DFT results

At the DFT-PBEsol level, the (100) surface of Ca2CoPd2Si (C2/m) (no spin) shows a surface energy of 1.18 J/m2.
At the r²SCAN+rVV10 level, the (10-11) surface plane of La2Th3 (R-3m) shows a surface energy of 1.16 J/m2.
According to DFT-r2SCAN, the (001) surface of Ti2Mn3Al (C2/m) has a surface energy of 2.30 J/m2.
At the DFT-r2SCAN level, the (3-1-21) surface plane of Fe3IrO6 (R-3) (remark: may be polar) shows a surface energy of 1.31 J/m2.
At the DFT-r2SCAN level, the (11-1) surface plane of boron sulfide (Cm) (remark: may be polar) shows a surface energy of 0.30 J/m2.
At the DFT-r2SCAN level, the (100) surface of Ba2SrSeO6 (Fm-3m) shows a surface energy of 0.88 J/m2.
According to DFT-r2SCAN, the (110) surface plane of aluminum vanadate (P2/c) has a surface energy of 1.02 J/m2.
According to DFT-r2SCAN, the (010) surface plane of calcio-olivine (dicalcium silicate) has a surface energy of 1.20 J/m2.
According to DFT-r2SCAN, the (10-13) surface plane of Nb2Mn3Al (P6_3/mmc) has a surface energy of 2.32 J/m2.
According to r²SCAN+U, the (011) surface plane of norbergite-type Fe3BO6 has a surface energy of 1.37 J/m2.
According to DFT-r2SCAN, the (001) surface plane of NaFe4N4 (P1) (remark: may be polar) has a surface energy of 0.99 J/m2.
According to DFT-r2SCAN, the (321) surface plane of W4Si3 (I-43d) has a surface energy of 2.16 J/m2.
At the DFT-r2SCAN level, the (11-21) surface plane of Sc2Au4ZnAl (P-3m1) shows a surface energy of 1.44 J/m2.
According to DFT-r2SCAN, the (10-10) surface plane of Mn2GeC (P6_3/mmc) has a surface energy of 1.35 J/m2.
At the DFT-r2SCAN level, the (100) surface of Pd9Pb (P4/mmm) shows a surface energy of 1.52 J/m2.
According to DFT-r2SCAN, the (100) surface plane of CrIr2MoO10 (P1) has a surface energy of 0.90 J/m2.
At the r²SCAN+rVV10 level, the (021) surface plane of CsFeSe2 (C2/c) shows a surface energy of 0.44 J/m2.
According to DFT-r2SCAN, the (001) surface plane of Cu3GaIr4Os2Ta2S16 (I-42m) has a surface energy of 0.61 J/m2.
According to DFT-r2SCAN, the (100) surface plane of CsRa4B3N6 (Im-3m) (remark: may be polar) has a surface energy of 1.05 J/m2.
At the DFT-r2SCAN level, the (001) surface plane of CdCr2S3 (Cc) shows a surface energy of 0.57 J/m2.
According to DFT-r2SCAN, the (01-12) surface of YIrW3O12 (R-3) has a surface energy of 0.52 J/m2.
At the DFT-r2SCAN level, the (211) surface plane of lithium aluminum selenide (I-42d) shows a surface energy of 0.64 J/m2.
According to DFT-r2SCAN, the (0001) surface plane of ZrMn2Be3 (P6/mmm) has a surface energy of 2.02 J/m2.
According to r²SCAN+rVV10, the (110) surface plane of AgSbSe (P-1) has a surface energy of 0.39 J/m2.
At the r²SCAN+rVV10 level, the (101) surface plane of HfTiMnNiSi2 (P2_1/m) shows a surface energy of 2.67 J/m2.
At the DFT-r2SCAN level, the (20-25) surface plane of ilmenite-type CuVO3 (R-3) shows a surface energy of 0.61 J/m2.
At the DFT-PBEsol level, the (112) surface plane of V3W2C3 (I4/mmm) shows a surface energy of 2.31 J/m2.
At the DFT-r2SCAN level, the (101) surface plane of TiNiSi-type MnCoSi shows a surface energy of 1.88 J/m2.
According to r²SCAN+rVV10, the (101) surface plane of MnNS (C2/m) has a surface energy of 0.40 J/m2.
According to DFT-r2SCAN, the (010) surface plane of PtCdIn2 (Cmcm) has a surface energy of 0.64 J/m2.
At the DFT-r2SCAN level, the (021) surface plane of Al10Ge2O19 (Cmc2_1) (remark: may be polar) shows a surface energy of 1.46 J/m2.
According to DFT-r2SCAN, the (1-10) surface plane of Mg2TiNbO5N (P1) has a surface energy of 1.42 J/m2.